Calculated properties

rVV10 gives a sheet of Mo2S3Se (Pm) (1 layer) an energy of formation of -0.8 eV per atom.
DFT-PBEsol predicts that a free-standing 2D crystal of TaVO₅ (No. 11) (1L) has an electron affinity of 6.7 eV.